First-principles data

| Crystal | System | Theory | Remark | Result |
|---|---|---|---|---|
| amorphous In-Ga-Zn-O (In:Ga:Zn = 2:1:2) | In atom (bonded to 4 O and 1 H; to 5 O without the defect; 2.13 Å from the defect) at an O vacancy holding one H (charge +1; as H on metal; the missing O was bonded to 2 In and 1 Zn; nearest metals In at 2.0 Å, Zn at 2.1 Å, In at 2.1 Å, Zn at 2.9 Å and Ga at 3.6 Å) | LAK on r²SCAN geometries | such values missed their lab check, which had only other elements; a learned potential made the glass; the sign means little, as η is near 1 | ¹¹⁵In quadrupole coupling C_Q (eQV_zz/h) 219 MHz |
| amorphous In-Zn oxide (In:Zn = 5:1) | In atom (bonded to 5 O; to 6 O without the defect; 2.06 Å from the defect) at an O vacancy (charge +2; the missing O was bonded to 3 In; nearest metals In at 2.1 Å, In at 2.1 Å, In at 2.7 Å, Zn at 3.0 Å and In at 3.8 Å) | HSE06 on r²SCAN geometries | such values missed their lab check, which had only other elements; a learned potential made the glass | ¹¹⁵In quadrupole coupling C_Q (eQV_zz/h) 250 MHz |
| amorphous oxide of In and Zn in the atomic ratio 1:1 | In atom (bonded to 6 O at 2.10 to 2.32 Å), quenched sample no. 5, free of defects | DFT-r2SCAN | such values missed their lab check, which had only other elements; a learned potential made the glass | ¹¹⁵In quadrupole coupling C_Q (eQV_zz/h) 167 MHz; electric-field-gradient (EFG) asymmetry η 0.62 |
| amorphous In-Ga-Zn oxide (In:Ga:Zn = 5:1:3) | In atom (bonded to 5 O; to 6 O without the defect; 3.91 Å from the defect) at an O vacancy (charge +2; the missing O was bonded to 3 In and 1 Zn; nearest metals Zn at 2.1 Å, In at 2.5 Å, In at 2.6 Å, In at 2.8 Å and Zn at 3.1 Å) | DFT-r2SCAN | such values missed their lab check, which had only other elements; a learned potential made the glass; includes a lasting rearrangement of the glass | ¹¹⁵In quadrupole coupling C_Q (eQV_zz/h) -281 MHz; electric-field-gradient (EFG) asymmetry η 0.48 |
| amorphous In-Ga-Zn-O (In:Ga:Zn = 3:2:1) | In atom (bonded to 6 O at 2.08 to 2.54 Å), quenched sample no. 8, free of defects | HSE06 on r²SCAN geometries | such values missed their lab check, which had only other elements; a learned potential made the glass | ¹¹⁵In quadrupole coupling C_Q (eQV_zz/h) 287 MHz |
| amorphous In-Ga-Zn-O (In:Ga:Zn = 4:1:1) | In atom (bonded to 6 O; 3.82 Å from the defect) at an O vacancy (charge +2; the missing O was bonded to 2 In, 1 Ga and 1 Zn; nearest metals Zn at 2.2 Å, Ga at 2.3 Å, In at 2.5 Å, In at 2.5 Å and Ga at 3.2 Å) | DFT-r2SCAN | such values missed their lab check, which had only other elements; a learned potential made the glass; includes a lasting rearrangement of the glass | ¹¹⁵In quadrupole coupling C_Q (eQV_zz/h) 151 MHz; electric-field-gradient (EFG) asymmetry η 0.66 |
| amorphous In-Ga-Zn-O (In:Ga:Zn = 10:1:1) | In atom (neighbours O at 2.12, 2.13, 2.13 and 2.15 Å; H at 1.95 Å; nearest metal In at 3.33 Å; 1.95 Å from the defect) at an O vacancy holding one H (charge +1; as H on metal; the missing O was bonded to 4 In; nearest metals In at 2.1 Å, In at 2.1 Å, In at 2.5 Å, In at 2.9 Å and Zn at 3.7 Å) | DFT-r2SCAN | such values missed their lab check, which had only other elements; a learned potential made the glass | ¹¹⁵In quadrupole coupling C_Q (eQV_zz/h) 243 MHz; electric-field-gradient (EFG) asymmetry η 0.56 |
| amorphous oxide of In and Zn in the atomic ratio 2:1 | In atom (bonded to 5 O; to 6 O without the defect; 2.43 Å from the defect) at an O vacancy with one H 2.5 Å away (charge -1; as H on metal; the missing O was bonded to 4 In; the metals nearest to the vacant site are In at 1.6 Å, In at 1.9 Å, In at 2.4 Å, In at 2.6 Å and Zn at 3.6 Å) | DFT-r2SCAN | such values missed their lab check, which had only other elements; a learned potential made the glass; it may ionize in a larger cell; metals trap two of the electrons, and in HSE06 such forms are almost never as stable as charge +1 | ¹¹⁵In quadrupole coupling C_Q (eQV_zz/h) -58 MHz; electric-field-gradient (EFG) asymmetry η 0.83 |
| amorphous InGaZnO4 generated with a cooling rate of 3 K/ps | In atom (bonded to 5 O; 3.95 Å from the defect) at an O vacancy (charge +2; the missing O was bonded to 2 In, 1 Ga and 1 Zn; nearest metals Zn at 2.3 Å, Ga at 2.3 Å, In at 2.4 Å, In at 2.4 Å and Zn at 3.7 Å) | HSE06 on r²SCAN geometries | such values missed their lab check, which had only other elements; a learned potential made the glass; the sign means little, as η is near 1 | ¹¹⁵In quadrupole coupling C_Q (eQV_zz/h) 223 MHz |
| amorphous In-Ga oxide (In:Ga = 3:1) | In atom (bonded to 5 O at 2.04 to 2.30 Å), defect-free, quenched sample 8 | DFT-r2SCAN | such values missed their lab check, which had only other elements; a learned potential made the glass | ¹¹⁵In quadrupole coupling C_Q (eQV_zz/h) -318 MHz; electric-field-gradient (EFG) asymmetry η 0.24 |
| amorphous In-Zn oxide (In:Zn = 1:2) | In atom (bonded to 4 O; to 5 O without the defect; 2.75 Å from the defect) at an O vacancy holding one H (charge +1; as H on metal; the missing O was bonded to 2 In and 2 Zn; nearest metals Zn at 1.9 Å, In at 2.3 Å, Zn at 2.6 Å, In at 2.7 Å and Zn at 3.1 Å) | HSE06 on r²SCAN geometries | such values missed their lab check, which had only other elements; a learned potential made the glass | ¹¹⁵In quadrupole coupling C_Q (eQV_zz/h) -111 MHz |
| amorphous In-Ga-Zn-O (In:Ga:Zn = 1:4:1) | In atom (bonded to 5 O; 3.62 Å from the defect) at an O vacancy holding one H (charge +1; as H on metal; the missing O was bonded to 3 Ga; nearest metals Ga at 1.8 Å, Ga at 2.0 Å, Ga at 2.5 Å, Ga at 3.4 Å and In at 3.6 Å) | DFT-r2SCAN | such values missed their lab check, which had only other elements; a learned potential made the glass | ¹¹⁵In quadrupole coupling C_Q (eQV_zz/h) 267 MHz; electric-field-gradient (EFG) asymmetry η 0.53 |
| amorphous In-Ga-Zn oxide (In:Ga:Zn = 2:3:1) | In atom (bonded to 5 O at 2.05 to 2.41 Å), defect-free, quenched sample 4 | DFT-r2SCAN | such values missed their lab check, which had only other elements; a learned potential made the glass; the sign means little, as η is near 1 | ¹¹⁵In quadrupole coupling C_Q (eQV_zz/h) -260 MHz; electric-field-gradient (EFG) asymmetry η 0.98 |
| amorphous In-Ga-Zn oxide (In:Ga:Zn = 3:1:1) | In atom (bonded to 5 O; 3.35 Å from the defect) at interstitial H (charge -1; as H on metal; nearest metals Zn at 1.6 Å, Ga at 1.8 Å, In at 3.1 Å, In at 3.3 Å and In at 3.3 Å) | HSE06 on r²SCAN geometries | such values missed their lab check, which had only other elements; a learned potential made the glass; usually not the lowest form at this charge | ¹¹⁵In quadrupole coupling C_Q (eQV_zz/h) 238 MHz |
| amorphous In-Ga oxide (In:Ga = 2:1) | In atom (bonded to 5 O; 2.88 Å from the defect) at interstitial H (charge +1; as a hydroxyl; nearest metals In at 2.5 Å, In at 2.7 Å, In at 2.7 Å, In at 2.8 Å and In at 2.9 Å) | LAK on r²SCAN geometries | such values missed their lab check, which had only other elements; a learned potential made the glass | ¹¹⁵In quadrupole coupling C_Q (eQV_zz/h) 203 MHz |
| amorphous oxide of In and Ga in the atomic ratio 1:2 | In atom (bonded to 5 O; 3.91 Å from the defect) at an O vacancy (charge +2; the missing O was bonded to 1 In and 2 Ga; nearest metals Ga at 1.8 Å, In at 2.1 Å, Ga at 2.6 Å, Ga at 3.2 Å and In at 3.3 Å) | DFT-r2SCAN | such values missed their lab check, which had only other elements; a learned potential made the glass; includes a lasting rearrangement of the glass | ¹¹⁵In quadrupole coupling C_Q (eQV_zz/h) -149 MHz; electric-field-gradient (EFG) asymmetry η 0.46 |
| amorphous oxide of In and Ga in the atomic ratio 1:1 | In atom (bonded to 6 O at 2.12 to 2.33 Å), quenched sample no. 6, free of defects | DFT-r2SCAN | such values missed their lab check, which had only other elements; a learned potential made the glass; the sign means little, as η is near 1 | ¹¹⁵In quadrupole coupling C_Q (eQV_zz/h) -154 MHz; electric-field-gradient (EFG) asymmetry η 1 |
| amorphous In-Ga-Zn oxide (In:Ga:Zn = 1:3:2) | In atom (with a share of the trapped electrons; neighbours O at 2.11, 2.22, 2.35, 2.45 and 2.49 Å; nearest metal In at 2.74 Å; 5.95 Å from the defect) at interstitial H (charge -1; as a hydroxyl; nearest metals Ga at 2.3 Å, Zn at 2.5 Å, Zn at 3.0 Å, In at 3.2 Å and Zn at 3.4 Å) | DFT-r2SCAN | such values missed their lab check, which had only other elements; a learned potential made the glass; metals trap two of the electrons, and in HSE06 such forms are almost never as stable as charge +1 | ¹¹⁵In quadrupole coupling C_Q (eQV_zz/h) -418 MHz; electric-field-gradient (EFG) asymmetry η 0.76 |
| amorphous In-Ga-Zn-O (In:Ga:Zn = 2:1:3) | In atom (bonded to 6 O; 2.63 Å from the defect) at interstitial H (charge -1; as a hydroxyl; nearest metals Zn at 2.2 Å, In at 2.4 Å, In at 2.6 Å, Zn at 2.7 Å and Zn at 2.8 Å) | DFT-r2SCAN | such values missed their lab check, which had only other elements; a learned potential made the glass; it may ionize in a larger cell; metals trap two of the electrons, and in HSE06 such forms are almost never as stable as charge +1 | ¹¹⁵In quadrupole coupling C_Q (eQV_zz/h) -214 MHz; electric-field-gradient (EFG) asymmetry η 0.53 |
| amorphous In2O3 | In atom (bonded to 5 O; to 4 O without the defect; 2.59 Å from the defect) at interstitial H (charge -1; as a hydroxyl; nearest metals In at 2.3 Å, In at 2.6 Å, In at 2.7 Å, In at 2.9 Å and In at 3.0 Å) | HSE06 on r²SCAN geometries | such values missed their lab check, which had only other elements; a learned potential made the glass; metals trap two of the electrons, and in HSE06 such forms are almost never as stable as charge +1; includes a lasting rearrangement of the glass | ¹¹⁵In quadrupole coupling C_Q (eQV_zz/h) -188 MHz |
| amorphous In-Ga-Zn-O (In:Ga:Zn = 1:2:1) | In atom (bonded to 6 O; to 7 O without the defect; 3.67 Å from the defect) at interstitial H (charge -1; as H on metal; nearest metals Ga at 1.6 Å, Zn at 2.6 Å, Ga at 2.8 Å, Zn at 2.9 Å and In at 3.0 Å) | HSE06 on r²SCAN geometries | such values missed their lab check, which had only other elements; a learned potential made the glass; usually not the lowest form at this charge; includes a lasting rearrangement of the glass; the sign means little, as η is near 1 | ¹¹⁵In quadrupole coupling C_Q (eQV_zz/h) 221 MHz |
| amorphous In-Ga oxide (In:Ga = 1:5) | In atom (bonded to 6 O; 3.21 Å from the defect) at interstitial H (charge +1; as a hydroxyl; nearest metals Ga at 2.5 Å, In at 2.6 Å, Ga at 2.6 Å, In at 2.6 Å and Ga at 2.7 Å) | LAK on r²SCAN geometries | such values missed their lab check, which had only other elements; a learned potential made the glass | ¹¹⁵In quadrupole coupling C_Q (eQV_zz/h) 217 MHz |
| amorphous oxide of In and Zn in the atomic ratio 1:3 | In atom (bonded to 6 O; 3.81 Å from the defect) at an O vacancy (charge 0; the missing O was bonded to 1 In and 3 Zn; nearest metals Zn at 1.6 Å, Zn at 1.8 Å, Zn at 1.8 Å, In at 2.6 Å and Zn at 3.1 Å) | LAK on r²SCAN geometries | such values missed their lab check, which had only other elements; a learned potential made the glass | ¹¹⁵In quadrupole coupling C_Q (eQV_zz/h) 195 MHz |